DFT results

Task: estimate the r²SCAN ΔSCF result for F on S's site next to Re on Mo's site in 2H-MoS2 (space group P63/mmc) (2H polytype, at the measured lattice, charge 0, atom: Re with 5 S at 2.31 to 2.37 Å and 1 F at 2.94 Å, part of the defect) (remark: such values missed their lab check, which had only other elements; the frozen core may make Re's shifts too large).
Answer: Re 4f core-level binding energy shift relative to substitutional Re on the Mo site in charge state +1 -1.49 eV, initial-state contribution to the Re 4f core-level shift relative to substitutional Re on the Mo site in charge state +1 -1.49 eV and Re 4f XPS shift due to final-state effects (referenced to rhenium substituting for molybdenum in the +1 charge state) 0.00 eV